Computed values

Crystal & Space group & Method & V/N [Å^3/atom] \\
\hline
K2MgH2F2 & I4/mmm & r2SCAN+rVV10 & 15 \\